- AlInO3 in Cm, -0.75% uniaxial deformation along [001]: PBE CBM effective mass 0.26 m₀
- GeSi2N4 in P21/m, +2.4% uniaxial strain along [001]: PBE CBM effective mass 0.42 m₀
- InSc3N4 in Cmmm, biaxial ε∥ = +1.2%, (001) plane: LDA CBM effective mass 0.26 m₀
- ZnNaCO3F in P-6m2, external pressure of 4 GPa: vdW-DF-cx CBM effective mass 0.43 m₀
- La2ZnO4 in I4/mmm: PBEsol CBM effective mass 0.56 m₀
- GaB2N2P in Amm2, with the lattice vectors of AlB2N2P: r²SCAN+rVV10 CBM effective mass 0.38 m₀
- SnHfS4 in P-3m1: LDA+SOC CBM effective mass 0.42 m₀
- alarsite (AlAsO4), with the lattice vectors of AlPO4: LAK CBM effective mass 0.46 m₀
- Cs2O in R-3m, applied [0001]–[1-100] shear of +4.5%: PBE CBM effective mass 0.39 m₀
- ZnPbSSe in P3m1: r²SCAN CBM effective mass 0.72 m₀
- Cd6S3Se2Te in Cm, -0.5% uniaxial deformation along [100]: LDA (remark: doubtful: the gap is so narrow that the bands may be inverted) CBM effective mass 0.06 m₀
- GaInSe2 in R3m: PBE+D3(BJ) CBM effective mass 0.07 m₀
- SrMgFeH6 in F-43m: PBE CBM effective mass 0.93 m₀
- B12PbSi in P4/mmm: PBEsol (remark: doubtful) CBM effective mass 0.29 m₀
- In2Sc5YN8 in R3m: r²SCAN CBM effective mass 0.49 m₀
- TiZrZn2O6 in R-3, R-3 ordered phase, 100% dissimilar pairs: LDA CBM effective mass 3.01 m₀
- BiSb5Se9, nanosheet, +2.4% in-plane uniaxial strain perpendicular to the shortest lattice vector: LAK CBM effective mass 0.15 m₀
- baddeleyite (ZrO2), +2% uniaxial deformation along [001]: LDA CBM effective mass 1.58 m₀
- Ag3AsSe3 in R3c, +2.25% biaxial strain in the (0001) plane, other dimensions held: PBEsol CBM effective mass 0.35 m₀
- InCrO3 in R3c: WC CBM effective mass 0.37 m₀
- Al3PAsSb in P3m1: PBEsol CBM effective mass 0.33 m₀
- In3ScB2N6 in Cm: SCAN CBM effective mass 0.21 m₀
- MgY2P2Br2 in R3m: PBE CBM effective mass 0.38 m₀
- GeSi5C6 in P3m1, +1.5% uniaxial strain along [11-20]: GFN1-xTB (tight binding) CBM effective mass 0.67 m₀
- NbHfCaCsO6 in F-43m: r²SCAN CBM effective mass 0.54 m₀
- Ga4SiO8 in C2/m, external pressure of 1.5 GPa: mBJ CBM effective mass 0.39 m₀
- LaBiAl2O6 in I-42m, at 1.5 GPa: PBEsol CBM effective mass 0.30 m₀
- HfSiO4 in R-3m, -0.75% biaxial strain in the (0001) plane: PBE CBM effective mass 0.66 m₀
- InAgRb2Cl6 double perovskite in Fm-3m, biaxial ε∥ = -1%, (001) plane: r²SCAN CBM effective mass 0.30 m₀
- GaAlN2 in P3m1, -0.5% biaxial strain in the (0001) plane: PBE CBM effective mass 0.23 m₀
- AlGa2P2As in P3m1: r²SCAN CBM effective mass 0.37 m₀
- Al6Te2Se3S in Cm: PBE+D3 (remark: doubtful) CBM effective mass 0.47 m₀